According to r2SCAN on HSE06 geometries, F on O's site next to a vacancy of O in rutile GeO2 [P42/mnm] (charge 0, spin 1/2, about C2v symmetry, nucleus: Ge with 4 O at 1.87 to 1.99 Å, with the most spin, mean of 2 alike) has a ⁷³Ge quadrupolar coupling constant of 53.2 MHz and a Voronoi atomic spin population ρ of 0.266 electrons.